Ta adatom on Al/Ta-terminated D022 Al3Ta(112), unreconstructed surface
functional: r2SCAN meta-GGA
remark: this method missed its lab check on pure metals' adatoms; its lowest form is Ta on Al's site plus Al adatom; a lower path may exist; uses lower magnetic states in which it wasn't relaxed
saddle-point energy relative to the unreconstructed defect (across [11-1]): 0.52 eV

TaN (tantalum nitride) (P-62m), Cl<sub>i</sub> diffusion, in its stable configuration Cl displaces N and occupies its site, at the highest-energy transition state for 3D diffusion, Cl coordinated by 4 Ta and 6 N, host N off its regular sites
functional: r2SCAN meta-GGA
shortest Cl-Ta distance: 2.23 Å
shortest Cl-N distance: 2.38 Å
distance of Cl from the nearest ideal Ta site (an occupied one): 1.84 Å
distance of Cl from the nearest vacated N site: 2.2 Å

amorphous Si<sub>3</sub>N<sub>4</sub> surface with 4.3 NH<sub>2</sub> nm⁻² and 4.3 NH nm⁻², reaction N-H* + Hf(NMe2)4 → N-Hf(NMe2)3* + HNMe2 (Hf(NMe2)4 = tetrakis(dimethylamido)hafnium) at a full inhibitor layer of butanoic acid (bound by nPrCOOH + NH2* → C4H7O2* + NH3; 4.3 per nm²), supercell area 1.16 nm², p<sub>gas</sub> = 10 Pa
functional: transition-state theory on ωB97M-V//r²SCAN+rVV10
remark: not checked against measurements; from a constrained structure, not a true saddle; its edge-sharing tetrahedra may be unusually reactive; one patch of a glass that a learned potential made; the final products' energy is unknown; the slab has a lower form; with estimated vibrations
log10 of the net rate per site in s⁻¹, ignoring competing reactions (150 °C): -53.3
log10 of the net rate per site in s⁻¹, ignoring competing reactions (250 °C): -44.4
log10 of the net rate per site in s⁻¹, ignoring competing reactions (350 °C): -38.3

Si(001)-(2×1) slab with the remaining surface sites passivated by hydrogen, band of the umbrella of SiH3 bonded to Si (2 modes per cell) at the reacting site after the step Si2H6(g) → SiH3* + SiH3* (at the two atoms of one dimer (bare Si and bare Si)), computational cell 2.4 nm² in area
functional: DFT (PBEsol)
remark: not checked against measurements; the product may have lower forms
infrared intensity (per cell, field normal to the surface): 170 km/mol

F_O defect in a-In-Ga-O (In/Ga = 1/1), O position with first-shell Ga at 1.90, 1.92 Å and In at 2.24 Å in the undefected host, E<sub>F</sub> at the CB minimum, (1/2)F<sub>2</sub> and (1/2)O<sub>2</sub> as energy references
functional: HSE06 (relaxed in HSE06)
remark: a learned potential made the glass; not checked against measurements; one site in one model; may include the glass's own relaxation
formation energy (charge +1): -0.77 eV
formation energy (charge -1): 0.53 eV

slab model of the antipolar orthorhombic Pbca ZrO<sub>2</sub> (100) surface (free-standing, 6 cation layers), each surface loses 1 O per 27 Å² cell and gains 2 F per O lost, hkl referred to a 10.1 × 5.3 × 5.1 Å cell
functional: r²SCAN+rVV10
remark: not checked against measurements
mean bond length of O bound to 4 cations (at the surface): 2.21 Å
mean Bader charge of O bound to 4 cations (at the surface): -1.36 e

(010) 180° DW in polar Pca21-phase Hf<sub>0.750</sub>Zr<sub>0.250</sub>O<sub>2</sub>, wall type with unswitched tetragonal distortion and zero relative shift of the polar layers, one random distribution of the cations, 216 sites in the model
functional: r²SCAN+rVV10
remark: not checked against measurements
wall energy: 401 mJ/m²
mean barrier for the wall to move one step, held flat (with oxygen staying in its cation tetrahedron): 61 mJ/m²

monoclinic HfO2 (P21/c), Ag on Hf's site
functional: HSE06 hybrid DFT
highest stable charge: 1 e
lowest stable charge: -3 e

rutile TiO<sub>2</sub>, defect pair of a hydrogen interstitial defect and a hydrogen interstitial defect, charge +1, spin 1/2, about C1 symmetry, nucleus: O with 3 Ti at 1.89 to 2.04 Å, 2.04 Å from the atom with the most spin
functional: r²SCAN on HSE06 geometries
remark: this charge is never the stable one; in a test radical the isotropic part was over 25% off the all-electron value
isotropic ¹⁷O hyperfine coupling a: 3.54 MHz
axial ¹⁷O hyperfine coupling b (A∥ = a + 2b): -1.67 MHz

P on the Al sublattice at the Σ9 (221)[1-10] symmetric tilt GB of CsCl-ordered NiAl, Al substitutional site, 2.7 Å off the boundary plane, 1 solute/0.74 nm²
functional: r2SCAN meta-GGA
remark: not checked against measurements
segregation energy from a substitutional site in bulk NiAl (negative if bound): -0.20 eV

N on O's site in amorphous In-Ga-Zn oxide (In:Ga:Zn = 1:3:2), at an O site originally bonded to Ga at 1.84 Å, Zn at 1.98 Å, Ga at 2.01 Å, Zn at 2.16 Å
functional: HISS
remark: a learned potential made the glass; not checked against measurements, and a related check on crystals missed; one site in one model
reaction energy of filling the O vacancy (negative if favourable) (from ½N2, charge 0 when empty and -1 when filled, Fermi level at the conduction band minimum): -1.21 eV
reaction energy of filling the O vacancy (negative if favourable) (from ½N2, charge +2 when empty and -1 when filled, Fermi level at the conduction band minimum): -1.74 eV

amorphous SiO2 with 1.4 free OH per nm², ligand transfer O* + TiF4 → O-TiF3* + F*, which hands F to a top Si atom (originally bonded to 4 O), 1.45 nm² cell
functional: rev-vdW-DF2//r²SCAN+rVV10
remark: not checked against measurements; one patch of a glass that a learned potential made; the site is in a strained three-membered ring; the surface is metastable, as it has a lower form
adsorption energy before reaction (negative if bound): -0.75 eV
reaction energy (from the separated reactants to the product): -1.61 eV